Computed values

At the r2SCAN level, the point defect C(La) in A-La₂O₃ (charge +1, at a 4-fold site of O, 4-fold site of O and a 4-fold site of O, C1 symmetry, atom: the defect's C, with 3 O as neighbours) (remark: the structure may be metastable in r2SCAN) shows an Einstein frequency along the stiffest axis (all other atoms fixed) of 1181 cm^-1, a ν̃_E (intermediate-stiffness axis, all other atoms fixed) of 1162 cm^-1 and an Einstein-oscillator wavenumber ν̃_E for one atom vibrating along its axis of smallest force constant in an otherwise rigid lattice of 750 cm^-1. According to PBEsol ΔSCF on HSE06 geometries, a Ga atom (bonded to 1 O at 2.08 Å and 2 As at 2.62 to 2.66 Å; 0.0 Å from the defect's centre; 0.1 Å into the GaAs from the interface) at a Ga dangling bond (backed by two As and one O) (charge -1; 0.1 Å into the GaAs from the interface) in a stack of Al2O3 on Ga-terminated GaAs(001) (remark: atoms' shifts narrowly missed their lab check; one small model of the interface) has a ΔBE (Ga 2p, same atom, with defect minus without) of -0.92 eV, an initial-state component of the Ga 2p CLS vs. the same atom in the defect-free cell of -0.98 eV and a final-state term of ΔEB(Ga 2p) relative to the same atom in the defect-free model of 0.06 eV. At the harmonic transition-state theory on RPBE//rev-vdW-DF2 level, the surface reaction RuCl₂(CO)₃(ads) + O(ads) → RuCl₂(CO)₂(ads) + CO₂(ads) on Ru(0001) bearing 10.1 preadsorbed O per nm² (slab cell with a surface area of 1.59 nm²) (remark: the barrier may be too high, as the path starts above the reactants' lowest state; the barrier may be too low, as DFT didn't follow the whole path; a lower path may have been missed; DFT didn't follow the whole path; may be too fast, as any rise to the separated fragments isn't counted) shows a log10 of the forward reaction rate per site in s⁻¹ at unit coverages and 200 °C of -8.7, a log10 of the forward reaction rate per site in s⁻¹ at unit coverages and 300 °C of -4.9 and a log10 of the forward reaction rate per site in s⁻¹ at unit coverages and 400 °C of -2.1. According to HSE06, Sr on Si's site in diamond cubic Si (Fd-3m) (charge +1, 1 unpaired electron, Sr relaxed off the site) (remark: rough, as its spin state depends on the k-points) has a d(Sr–Si) for the nearest Si atom among the neighbours of Sr and of its original site of 2.93 Å, a 2nd shortest Sr–Si distance, counting neighbors of Sr and of its unrelaxed position of 2.96 Å and a Sr–Si distance (3rd to 4th nearest Si among the neighbors of Sr and of its initial site) of 3.05 Å. According to r²SCAN+rVV10, a bilayer of H-MoSeTe (Se-Mo-Te from the bottom) on H-MoSeTe (Te-Mo-Se from the bottom) with its upper layer shifted 5/12 of the cell's long diagonal from AbA AcA stacking (sites lettered from the bottom, anions in capitals, AbA BaB is at 1/3) (remark: not checked against measurements) has a total energy referenced to the AbA BaB-stacked structure of 9.78 meV per unit cell and a spacing of the atomic planes bounding the van der Waals gap of 3.261 Å. At the r2SCAN level, Mo at the Cu Σ3 (112)[11̄0] symmetric tilt GB (fcc) (solute coverage of one atom per 0.63 nm²) (remark: only its sign was checked against measurements) shows a Rice-Wang strengthening energy per solute atom (positive = strengthening, negative = embrittling), solute in its most stable site on either fracture surface of 0.14 eV and a change in work of separation per unit area (solute at its most stable site on either fracture surface) of 0.04 J m-2. At the r²SCAN on r²SCAN+rVV10 geometries level, a C atom (bonded to O and Co, and to O of the surface; one of 2 alike) of intact adsorbed CoCp(CO)2 on bare monoclinic-phase HfO₂ (001) substrate (coverage = 0.95/nm2) (remark: the surface is metastable, as it has a lower form; a bond of the surface opens; less sure, as electrons probably drifted into a level that the hole pulls down) shows a Bader atomic charge q(C) in the core-hole final state, hole charge counted of 0.28 e and a Bader electrons gained by the adsorbate upon core-hole creation (overestimates the charge transfer) of 0.80. According to r²SCAN+rVV10, the band of the symmetric C-H stretch of CH3 bonded to N (2 modes per cell) at the reacting site after the step SiMe2(NMe2)2 → SiMe2(NMe2)* + NMe2* on bare α-Al₂O₃(0001) slab (1.4 nm² per periodic cell) (remark: other bonds also changed, which the equation doesn't show; the product may have lower forms) has a d_avg of the bonds involved in the stretching mode of 1.094 Å and an interatomic force constant along the bond axis, from the Cartesian Hessian of 29.7 eV/Å². At the r²SCAN + harmonic transition-state theory level, a C dangling bond back-bonded to three Si atoms near the Al₂O₃/4H-SiC(0001) interface (0.9 Å into the 4H-SiC from interface 2, the C face, (000-1), of 4H-SiC against Al2O3, total charge 0, reaction: C-H → bare C + H on a nearby anion) (remark: one path at one site in one model; a higher saddle may be missing; only H's modes are counted, with one too many at the saddle; no tunnelling; the same calculation in HSE06 missed its lab check) shows a hydrogen-to-deuterium isotope effect on the forward reaction rate at 125 °C of 0.8, a hydrogen-to-deuterium isotope effect on the forward reaction rate at 400 °C of 0.9, a reverse-rate isotope ratio, H over D, at T = 125 °C of 0.9 and a reverse-rate isotope ratio, H over D, at T = 400 °C of 0.9. According to r2SCAN, an O atom (bonded to 2 Ga and 1 Zn; 3.69 Å from the defect) at interstitial H (charge +1; as a hydroxyl; nearest metals Ga at 2.5 Å, Zn at 2.6 Å, Ga at 2.7 Å, In at 2.7 Å and In at 2.8 Å) in amorphous In-Ga-Zn oxide (In:Ga:Zn = 1:1:2) (remark: such values missed their lab check; a learned potential made the glass; includes a lasting rearrangement of the glass) has a ¹⁷O C_Q of 4.52 MHz and a η (EFG) of 0.26. At the PBEsol on r²SCAN+rVV10 geometries level, a wurtzite-phase Al₀.₈₆Sc₀.₁₄N(0001) layer between two tantalum (111) contacts held at the same potential (film thickness: 8 cation planes, alloy order: zigzag minority-cation chains, electrodes: bcc Ta strained to the film, interfaces: abrupt, single domain) (remark: the same calculation in r2SCAN+rVV10 missed its lab check; an electrode reconstructed; includes any change in the interface's bonding) shows an n-type SBH difference between polarization states (away from minus toward the electrode) of 0.10 eV. At the rev-vdW-DF2 level, Co(EtCp)2 adsorbed on Si-terminated CoSi2(111) precovered with 6.1 Co per nm² (slab cell with a surface area of 1.49 nm²) (remark: this method missed its lab check on clean surfaces) shows a binding energy to the surface (negative if bound) of -2.10 eV. According to r²SCAN+rVV10 on rescaled r²SCAN geometries, the P–vacancy complex in Ta (Im3̄m, no. 229) (relative to the vacancy-free host, P adjacent to 14 Ta, PH₃ as P source and H₂ as by-product) (remark: not checked against measurements) has a solution energy without ZPE correction of -0.77 eV and a solution energy with zero-point vibrational energy (ZPVE) evaluated at the r2SCAN level of -0.99 eV. According to r²SCAN ΔSCF, an In atom (with a share of the trapped electrons; neighbours O at 2.19, 2.20, 2.21 and 2.21 Å; nearest metal Zn at 2.62 Å; 3.95 Å from the defect) at interstitial H (charge -1; as a hydroxyl; nearest metals Zn at 2.5 Å, In at 2.6 Å, In at 2.6 Å, Zn at 2.7 Å and In at 2.9 Å) in amorphous In-Zn-O with In:Zn = 2:1 (remark: not checked against measurements; a learned potential made the glass; it may ionize in a larger cell; metals trap two of the electrons, and in HSE06 such forms are almost never as stable as charge +1; includes a lasting rearrangement of the glass; without the cell's charged background, about 0.2 eV higher per unit of positive charge) has an In 3d XPS binding energy shift vs. the mean over In atoms in the defect-free film of -0.44 eV. At the HSE06 on r²SCAN geometries level, a Ga atom (bonded to 5 O; 3.41 Å from the defect) at an O vacancy (charge 0; the missing O was bonded to 1 In and 2 Ga; nearest metals Ga at 1.8 Å, In at 1.8 Å, Ga at 2.6 Å, Ga at 3.3 Å and Ga at 3.3 Å) in amorphous In-Ga-Zn-O (In:Ga:Zn = 1:4:1) (remark: such values missed their lab check; a learned potential made the glass; the sign means little, as η is near 1) shows a ⁷¹Ga quadrupolar coupling constant C_Q of 18.6 MHz. According to HISS, magnesium on the gallium site near the Al₂O₃/GaN(0001) interface (at a depth of 3.5 Å in GaN, measured from interface 1 between its Ga face (0001) and Al₂O₃) (remark: one site in one model; a metastable level in HSE06; the same calculation in HSE06 missed its lab check) has a 0/-1 trap level above the GaN valence band edge of 0.66 eV. According to r²SCAN + harmonic transition-state theory, a regular O atom near the interface of amorphous SiO2 on β-Ga2O3(-201) (0.4 Å into the amorphous SiO2 from interface 1, total charge +1, reaction: O-H → H on another O, sought towards the channel's middle) (remark: one path at one site in one model; only H's modes are counted, with one too many at the saddle; no tunnelling; not checked against measurements) has a reverse-rate isotope ratio, H over D, at T = 125 °C of 2.6 and a reverse-rate isotope ratio, H over D, at T = 400 °C of 1.7. According to HISS, a Si vacancy with added H near the interface of pseudomorphic Si0.75Ge0.25 on Si(001) (3.4 Å into the Si from interface 1) (remark: one site in one model; a nearby site is lower; a lower state of another sort isn't counted; not checked against measurements) has a final-minus-initial energy of the passivation reaction, exchanging atoms with molecular H₂, at EF = Ev + Eg/2 of Si₀.₇₅Ge₀.₂₅ of -1.12 eV. At the r2SCAN level, diamond (Fd-3m) with Sn on 1.56% of the C sites (2.8×10²¹ cm⁻³) (periodic array of neutral dopants, at the undoped r2SCAN lattice) shows a mean lattice strain Δa/a on cell relaxation of 1.612 % and a doping-induced linear strain coefficient β (ε = βN) of 5.82 Å3. According to RPBE, diffusion of Ag along the Cu(111)–TaN(0001) coincidence boundary, with N-terminated WC-type TaN (4:3 coincidence cell, rotation angle 30°, TaN strained by -0.6% and -0.6%) (remark: the same calculation in r2SCAN missed its lab check; an idealized interface) has an Ag–V pair migration energy along [1̄01] (Cu sites) of 0.69 eV and an Ag–V pair migration energy along [12̄1] (Cu sites) of 0.69 eV. According to PBEsol on HSE06 geometries, the (Na(Zn) + Li(Zn)) complex in OZn (charge -1, spin 1/2, about C1 symmetry, nucleus: Zn with 4 O at 1.95 to 1.99 Å, 4.7 Å from the atom with the most spin) (remark: the isotropic part lacks core polarization) has an isotropic part of the zinc-67 hyperfine coupling of -3.25 MHz and a b(⁶⁷Zn) (hyperfine convention A∥ = a + 2b) of 1.29 MHz. According to r²SCAN+rVV10, the band of the antisymmetric Pt-C stretch of CH3 bonded to Pt (2 modes per cell) at the reacting site after the step Pt(MeCp)Me3 → C9H15Pt* + H* (Pt(MeCp)Me3 dissociates at a C-H bond of the ring's methyl) on clean Ir(111) (1.0 nm² per periodic cell) (remark: the product may have lower forms) has a d_avg of the bonds involved in the stretching mode of 2.047 Å and an interatomic force constant along the bond axis, from the Cartesian Hessian of 10.7 eV/Å². According to r²SCAN + harmonic transition-state theory, a Si dangling bond (backed by two Si and one O) near the interface of SiO2 on Si(001) (1.2 Å into the Si from interface 1, total charge +1, reaction: Si-H + H on an anion → bare Si + H2) (remark: one path at one site in one model; the reactants have a lower arrangement; only H's modes are counted; no tunnelling; the same calculation in HSE06 missed its lab check) has a hydrogen-to-deuterium isotope effect on the forward reaction rate at 125 °C of 4.8 and a hydrogen-to-deuterium isotope effect on the forward reaction rate at 400 °C of 2.7. At the RPBE//rev-vdW-DF2 level, MoH2Cp2 adsorbed on Mo(110) precovered with 11.4 O per nm² (slab cell with a surface area of 1.75 nm²) (remark: the same calculation in rev-vdW-DF2 missed its lab check on clean surfaces; an adsorbate's ring lies on the surface, and has nearly left its metal; an adsorbed state may be short-lived; it may split as it lands; the layer has a lower arrangement that the search missed) shows a change in adsorbate binding energy from the clean surface (positive = weakened, negative = strengthened) of 2.59 eV.